Computed values

With MACE-MPA-0+D3(BJ) (machine-learned potential), we obtain for GaAlB2N4 (Amm2) a lowest zone-centre optic mode frequency (negative when imaginary) of 190.8 1/cm.
With PET-OMat-S (machine-learned potential), we obtain for L12 Pt3Pb (Pm-3m) a lowest zone-centre optic mode frequency (negative when imaginary) of 72.78 1/cm.
Calculations on CdCN2 (R-3m) (+3.6% shear strain between [11-20] and [1-100]) with PET-OMAD-S (machine-learned potential) yield a lowest zone-centre optic mode frequency (negative when imaginary) of 180.0 1/cm.
Calculations on tetragonal BaCdIn3 (I4mm, #107) with PET-OMAD-S (machine-learned potential) yield a lowest zone-centre optic mode frequency (negative when imaginary) of 34.43 1/cm.
Calculations on tetragonal Ba2Ga (I4/mcm, #140) with HSE06 yield a lowest zone-centre optic mode frequency (negative when imaginary) of -96.34 1/cm.
Calculations on TeAsCl (P3m1) with LDA yield a lowest zone-centre optic mode frequency (negative when imaginary) of 111.7 1/cm.
Calculations on tetragonal MgCdGe2As4 (I-4, #82) (-1% [100] uniaxial strain) with HSE06 yield a lowest zone-centre optic mode frequency (negative when imaginary) of 59.64 1/cm.
With HSE06, we obtain for tetragonal CoPt2Sn (P4/mmm, #123) (same cell size and shape as RhPt2Sn) (remark: doubtful: the run may have ended in a false, metastable or unconverged electronic or spin state) a lowest zone-centre optic mode frequency (negative when imaginary) of 49.09 1/cm.
Calculations on triclinic H2InBr5 (P1, #1) with rVV10 yield a lowest zone-centre optic mode frequency (negative when imaginary) of 36.77 1/cm.
With PBEsol, we obtain for tetragonal MgCd2Zn2Se5 (I-4m2, #119) a lowest zone-centre optic mode frequency (negative when imaginary) of 35.12 1/cm.
Calculations on trigonal InGaAlN3 (P3m1, #156) with PET-OMat-S (machine-learned potential) yield a lowest zone-centre optic mode frequency (negative when imaginary) of 92.13 1/cm, an orientation-averaged phonon thermal conductivity at 300 K of 71.12 W m-1 K-1, a κ_lat ⊥ c at 300 K of 81.57 W m-1 K-1, a κL,c(300 K) of 50.24 W m-1 K-1 and an orientation-averaged phonon thermal conductivity at 300 K for isotopically pure material of 75.13 W m-1 K-1.
Calculations on tetragonal ordered Ca0.5Sr1.5Zn (P4mm, #99) with PBEsol yield a lowest zone-centre optic mode frequency (negative when imaginary) of 38.86 1/cm, a phonon-limited basal-plane resistivity at 300 K of 22.72 micro-ohm cm, a c-axis ρe-ph at 300 K of 23.72 micro-ohm cm, an electron-phonon coupling parameter of 0.252 and a conduction-electron mean free path at 300 K of 9.507 nm.